Computed values

RPBE predicts that the (11-21) surface of CaLa2Cu6 (P6/mmm) has a ΔE_O (RPBE) of -1.91 eV.
DFT-r2SCAN predicts that a (11-20)-oriented rhombohedral CoNi<sub>3</sub>P<sub>2</sub>Si<sub>6</sub> surface (R-3m) (treated as non-magnetic) has a γ<sub>surf</sub> of 1.08 J/m2.
DFT-PBEsol gives orthorhombic HfSiV (Pnma) a volume of 15.5 Å3/atom.
r2SCAN+rVV10 gives monoclinic CsNb<sub>3</sub>Sb<sub>2</sub>Sn (C2/m) a net magnetization of 0.00 μB per atom.
a learned potential, on slabs that it relaxed and DFT didn't predicts that tetragonal BaSnZr (P4/nmm) has an area-weighted surface energy of the Wulff shape (MLIP-relaxed slabs, no DFT relaxation) of 0.54 J/m2, a percentage area of the dominant form in the equilibrium habit, from slabs optimised with a machine-learned interatomic potential and not DFT of 60 %, a flatness of the Wulff polyhedron based on surface slabs relaxed only with a machine-learned force field of 3.02, an elongation of the equilibrium crystal shape from slabs relaxed with a machine-learned potential rather than DFT of 1 and a sphericity of the equilibrium crystal shape from slabs relaxed with a machine-learning potential rather than DFT of 0.75.
DFT-HSE06 predicts that KBiZn2Se4 (P-3m1) has a net magnetization of 0.00 μB per atom.
DFT-r2SCAN gives KTa6Si6N15 (P-62m) a volume of 12.0 Å3/atom.
DFT-r2SCAN gives orthorhombic O<sub>16</sub>Sn<sub>9</sub>Ti<sub>3</sub> (C222) an average surface energy of the equilibrium crystal shape of 0.37 J/m2, an area fraction of the dominant facet family in the Wulff shape of 31 %, a flatness of the Wulff construction of 1.12, a particle elongation (Gibbs–Wulff construction) of 2.91, a sphericity of the Wulff shape of 0.80 and a nanoparticle formation energy (size 5 nm) of -1.981 eV atom⁻¹.
DD-r2SCANH with spin-orbit coupling gives tetragonal Cu<sub>4</sub>HfTe<sub>4</sub> (I-42m) a calculated bandgap of 1.86 eV.
RPBE predicts that the (11-21) surface of Pd6Ge2S (P-62m) has a ΔE_H (RPBE) of -0.30 eV.
DFT-r2SCAN gives a (031)-oriented orthorhombic Ga<sub>8</sub>Pd<sub>3</sub>Tb<sub>3</sub> surface (Imm2) a γ<sub>surf</sub> of 1.22 J/m2.
DFT-r2SCAN gives orthorhombic AlN (Pbca) a calculated bandgap of 4.57 eV. Experiment gives AlN (wurtzite, P63mc) a band gap of 6.1 eV (0 K).
DFT-r2SCAN predicts that tetragonal BeHgS<sub>2</sub> (I-42d) has a net magnetization of 0.00 μB per atom.
DFT-r2SCAN gives hexagonal AlN<sub>2</sub>Sn<sub>2</sub>Ti<sub>4</sub> (P-6m2) a G-modulus of 82 GPa and an elastic modulus of 204 GPa.
DFT-r2SCAN predicts that the (001) surface of Y2Ge5 (Immm) has a γ<sub>surf</sub> of 1.01 J/m2.
DFT-r2SCAN predicts that hexagonal Mn<sub>4</sub>N<sub>5</sub>V (P6<sub>3</sub>/mmc) has a volume of 9.0 Å3/atom.
DFT-HSE06 gives trigonal As<sub>2</sub>DyK<sub>3</sub>O<sub>8</sub> (P-3m1) (remark: 4f levels left out) a calculated minimum direct band gap of 5.87 eV and a calculated band gap including spin-orbit coupling of 5.75 eV.
DFT-r2SCAN gives the neutral O vacancy (V<sub>O</sub>) in triclinic ordered CuW<sub>0.5</sub>Mo<sub>0.5</sub>O<sub>4</sub> (P1) (μ_O at the O-rich limit) a formation enthalpy of 2.72 eV.
DFT-r2SCAN gives the (131) surface of CaAg3F6 (Cmmm) (remark: may be polar) a γ<sub>surf</sub> of 0.43 J/m2.
DFT-r2SCAN predicts that a (2-1-13)-oriented Chevrel-phase Mo<sub>3</sub>Se<sub>4</sub> surface has a γ<sub>surf</sub> of 0.40 J/m2.
DFT-r2SCAN gives hexagonal B<sub>2</sub>ISc<sub>2</sub> (P6<sub>3</sub>/mmc) a net magnetization of 0.00 μB per atom.
DFT-r2SCAN predicts that a H interstitial defect (H<sub>i</sub>) in cubic AuGaZn (F-43m) has an excess volume of the cell with one added H atom over the pristine cell of -31.5 Å³ and a change in the cell's net magnetic moment due to a single hydrogen interstitial of 0.00 μ_B.
DFT-r2SCAN gives orthorhombic AlLuMgO<sub>4</sub> (Pnma) a K<sub>0</sub> of 194 GPa.
r2SCAN+rVV10 gives Os3AsP5 (Pmn21) a volume of 15.1 Å3/atom.